DFT results

Task: estimate the r2SCAN + spin-orbit coupling result for mobile electrons in NbYN2 (P6_3/mmc) (remark: The undoped crystal's own electrons and holes change the coefficient by 10 μV/K or more up to 10¹⁹ per cm³ at 300 K, up to 10¹⁹ at 600 K and up to 10²⁰ at 900 K, and the second set's often at heavier doping and lower temperature too. Those values, of which some even have their sign reversed, hang on the gap, and on giving electrons and holes the same relaxation time. r2SCAN usually makes a gap too narrow. HSE06 gives these bands a gap of 0.35 eV).
Answer: S (900 K, doping 1e+18 cm⁻³) -6 μV/K

Q: What does HSE06 + spin-orbit coupling give for mobile electrons in potassium lithium yttrium fluoride (P2_1/c)?
A: The S (900 K, doping 1e+21 cm⁻³) is -51 μV/K.

Task: estimate the HSE06 + spin-orbit coupling result for positive charge carriers (holes) in Sb4SiTe7 (P-3m1).
Answer: S (900 K, doping 1e+18 cm⁻³) 70 μV/K

Task: estimate the r2SCAN + spin-orbit coupling result for mobile electrons in Zn5SeS4 (P3m1).
Answer: S (900 K, doping 1e+18 cm⁻³) -422 μV/K, S (900 K, doping 1e+19 cm⁻³) -230 μV/K and S (900 K, doping 1e+20 cm⁻³) -87 μV/K

Task: estimate the r2SCAN + spin-orbit coupling result for mobile electrons in Cu4BaAs2 (R-3m) (remark: The undoped crystal's own electrons and holes change the coefficient by 10 μV/K or more up to 10²¹ per cm³ at 300 K, up to 10²¹ at 600 K and up to 10²¹ at 900 K, and the second set's often at heavier doping and lower temperature too. Those values hang on the overlap, and on giving electrons and holes the same relaxation time. r2SCAN can close a real gap).
Answer: S (900 K, doping 1e+18 cm⁻³) -4 μV/K, S (900 K, doping 1e+19 cm⁻³) -4 μV/K and S (900 K, doping 1e+20 cm⁻³) -5 μV/K

Q: What does HSE06 + spin-orbit coupling give for positive charge carriers (holes) in inverse spinel magnesium gallium oxide (Imma)?
A: The S (900 K, doping 1e+18 cm⁻³) is 873 μV/K, the S (900 K, doping 1e+19 cm⁻³) is 674 μV/K, the S (900 K, doping 1e+20 cm⁻³) is 476 μV/K and the S (900 K, doping 1e+21 cm⁻³) is 285 μV/K.

Task: estimate the HSE06 + spin-orbit coupling result for positive charge carriers (holes) in magnesium dicarbide (P4_2/mnm).
Answer: S (900 K, doping 1e+18 cm⁻³) 870 μV/K, S (900 K, doping 1e+19 cm⁻³) 671 μV/K, S (900 K, doping 1e+20 cm⁻³) 473 μV/K and S (900 K, doping 1e+21 cm⁻³) 277 μV/K

Task: estimate the HSE06 + spin-orbit coupling result for electrons in YWC2 (Pnma).
Answer: S (900 K, doping 1e+18 cm⁻³) 0 μV/K, S (900 K, doping 1e+19 cm⁻³) 0 μV/K, S (900 K, doping 1e+20 cm⁻³) 0 μV/K and S (900 K, doping 1e+21 cm⁻³) -1 μV/K

Q: What does HSE06 + spin-orbit coupling give for holes in LiHC2O2 (P-1)?
A: The S (900 K, doping 1e+18 cm⁻³) is 785 μV/K, the S (900 K, doping 1e+19 cm⁻³) is 587 μV/K, the S (900 K, doping 1e+20 cm⁻³) is 388 μV/K and the S (900 K, doping 1e+21 cm⁻³) is 185 μV/K.

Q: What does r2SCAN + spin-orbit coupling give for electrons in CaRhIn4 (Pmma) (remark: The undoped crystal's own electrons and holes change the coefficient by 10 μV/K or more up to 10²¹ per cm³ at 300 K, up to 10²¹ at 600 K and up to 10²¹ at 900 K, and the second set's often at heavier doping and lower temperature too. Those values, of which some even have their sign reversed, hang on the overlap, and on giving electrons and holes the same relaxation time. HSE06 gives these bands no gap)?
A: The S (900 K, doping 1e+18 cm⁻³) is 6 μV/K, the S (900 K, doping 1e+19 cm⁻³) is 6 μV/K, the S (900 K, doping 1e+20 cm⁻³) is 6 μV/K and the S (900 K, doping 1e+21 cm⁻³) is 7 μV/K.

Task: estimate the HSE06 + spin-orbit coupling result for electrons in Nb2Co2GaBi (I-42d).
Answer: S (900 K, doping 1e+18 cm⁻³) -719 μV/K, S (900 K, doping 1e+19 cm⁻³) -542 μV/K, S (900 K, doping 1e+20 cm⁻³) -346 μV/K and S (900 K, doping 1e+21 cm⁻³) -166 μV/K

Task: estimate the HSE06 + spin-orbit coupling result for mobile electrons in Bi2CaO5 (Cmcm).
Answer: S (900 K, doping 1e+18 cm⁻³) -5 μV/K, S (900 K, doping 1e+19 cm⁻³) -5 μV/K, S (900 K, doping 1e+20 cm⁻³) -4 μV/K and S (900 K, doping 1e+21 cm⁻³) -1 μV/K